Simulation summary

Ga4Al4Te3SeS4 in P3m1 / HSE06+D3 / density ρ 3.906 g/cm^3 / mean nearest-neighbour distance 2.437 Å / a 7.583 Å / c lattice constant 8.340 Å / avg. distance from Te to its 3 NNs 2.604 Å / avg. distance from Se to its 3 NNs 2.440 Å
Hf5ZrRuS in P1 / r2SCAN / density ρ 11.39 g/cm^3 / mean nearest-neighbour distance 2.479 Å / a 5.182 Å / unit-cell parameter b 5.862 Å / c lattice constant 5.889 Å / average Zr nearest-neighbor distance 2.415 Å